Calculated properties

Calculations on a B atom (in B2H5; bonded to 4 H and B) of the adsorbed product of the step B2H6 → H* + B2H5* (B2H6 dissociates at its B-H bond) on clean Cu(111) surface (coverage 1.14 per nm²) with r²SCAN+rVV10 (remark: the product may have lower forms) yield a shortest bond length B-H of 1.19 Å, a longest bond length B-H of 1.33 Å, a bond length B-B of 1.77 Å and a height above the adsorbate-free surface's top heavy atom of 3.2 Å. Calculations on InSb (space group F-43m) doped with 2.3×10²⁰ cm⁻³ Zn occupying 1.56% of the In sublattice (periodic array of neutral dopants, at the undoped r2SCAN+rVV10 lattice, no spin-orbit coupling) with r²SCAN (remark: not checked against measurements) yield a shift of the valence band edge on doping (aligned at the host's cores) of 0.025 eV, a spectral weight kept by the valence band edge of 99 %, a share of the valence band edge on Zn of 0.5 %, a shift of the conduction band edge on doping (aligned at the host's cores) of 0.024 eV, a spectral weight kept by the conduction band edge of 100 % and a share of the conduction band edge on Zn of 0.5 %. With HSE, we obtain for a defect pair of a F substitutional on O and a vacant O site in cubic Sc₂O₃ (in the lowest form on its migration path) (remark: a rival form or path lies close; not checked against measurements) a relaxation volume (charge +1, Fermi level at the valence band top) of 0.8 Å³ and a relaxation volume (charge +1, Fermi level at the conduction band bottom) of 2.1 Å³. With CCSD(T) with measured sublimation enthalpies, we obtain for the reaction Ni(Me-amd)2(g) + 4 NH3(g) → Ni(s) + 8 HCN(g) + 11 H2(g) (Me-amd: N,N'-dimethylacetamidinate) a reaction enthalpy at 298 K of 11.56 eV. Calculations on an extra O atom in amorphous Ni50Ta50 (in one cell, at the highest saddle of the easiest endless path, with nearby atoms Ni 1.87, Ta 2.01, Ta 2.05, Ta 2.12 Å away, without zero-point energy) with r²SCAN (remark: not checked against measurements; for H in metallic glasses such barriers are mostly above the measured ones; a learned potential made the glass) yield an activation energy of permeation (per atom, from triplet O2 gas) of -1.83 eV. With HISS, we obtain for O interstitial near the amorphous ZrO₂/amorphous SiO₂ interface (0.6 Å into the amorphous ZrO2 from interface 1, bonded to 2 O at charge +2, bonded to 2 Si + 1 Zr at charge -2) (remark: one site in one model; includes a wider rearrangement of the stack; the defect moves or rebonds away from this site; not converged with the cell's size; an unsure charge correction; its depth differs with its charge; the same calculation in HSE06 missed its lab check) a transition level above valence band of amorphous ZrO2 (+1/-2) of 2.12 eV. Calculations on an O atom (neighbours In at 2.08 Å (which has 5 O), In at 2.15 Å (6 O), In at 2.19 Å (6 O), In at 2.23 Å (6 O)) in amorphous In-Zn oxide (In:Zn = 2:1) (defect-free, quenched sample 4, 1 eV broadening, energy scale calibrated to ZnO's measured peak) with LAK with a full core hole on r²SCAN geometries (remark: not checked against measurements; a learned potential made the glass) yield a peak cross-section of the O K-edge absorption (1st of 2 peaks) of 1.08 Mb and a peak cross-section of the O K-edge absorption (2nd of 2 peaks) of 0.71 Mb. Calculations on a defect pair of a Zn substitutional on Sn and a Zn substitutional on Sn in rutile SnO₂ (P4₂/mnm, no. 136) (charge -3, spin 1/2, about Cs symmetry, nucleus: Zn with 6 O at 2.05 to 2.21 Å, part of the defect, 2.21 Å from the atom with the most spin) with HSE yield a quadrupole coupling eQVzz/h of ⁶⁷Zn of 8.66 MHz, a field-gradient asymmetry η of 0.40, a net spin on the atom (in its Voronoi cell) of -0.003 electrons, a net s spin on the atom (in its PAW sphere) of -0.002 electrons, a net p spin on the atom (in its PAW sphere) of -0.003 electrons and a net d spin on the atom (in its PAW sphere) of 0.002 electrons.